Simulation summary

Within PBE+D3(BJ), Ga2NP in R3m is found to have a density of states within about 0.2 eV of the Fermi level of 0.077 states/eV per atom.
Within PBE+D3(BJ), the (100) surface of InAl2P2As in Imm2 (6.0 Å film) is found to have an ionization potential of 5.40 eV.
GeSi2C2Sn in P3m1 was studied in r2SCAN+SOC, where its density of states within about 0.4 eV of the Fermi level equals 0.091 states/eV per atom.
Within PBE0@PBE, the (100) surface of Al2BN3 in Cmc21 (film thickness 13.4 Å) is found to have an ionization potential of 6.16 eV.
The (110) surface of zinc-blende InP in F-43m (film thickness 16.6 Å) was studied in PBEsol, where its surface energy equals 0.69 J/m². Measurements on it find a surface energy of 0.86 J/m² (single crystal, (110) face, indentation bend fracture).
A neutral Li interstitial in Al3P2As in Imm2 (30-atom cell) was studied in LDA, where its computed widest gap near the Fermi level equals 1.344 eV and its computed gap between filled and empty levels equals 0.000 eV.
Within PET-OMat-S (machine-learned potential), MnCoNi2 in Pmmm (remark: not the ground state) is found to have a volume of 11.4 Å³ per atom.
the potassium thallium bismuth sulfide KTl2Bi3S6 in C2/m was studied in LAK (remark: doubtful: it includes the strain energy of another functional's geometry), where its energy of mixing from TlBiS2 and KBiS2 in the R-3m structure equals -1.859 meV/atom.